Ge dangling bond with mixed back-bonding (two Si, one Ge) near SiO2-covered relaxed Si0.5Ge0.5(001), 0.5 Å into the Si0.5Ge0.5 from interface 2, total charge 0, reaction: Ge-H → H in one of that atom's back bonds
functional: RPBE + transition-state theory with a kT/h prefactor
remark: one path at one site in one model; the same calculation in HSE06 missed its lab check
log10 of the forward rate constant (s⁻¹) from the ZPE-corrected barrier at 125 °C: -2.8
log10 of the forward rate constant (s⁻¹) from the ZPE-corrected barrier at 400 °C: 3.9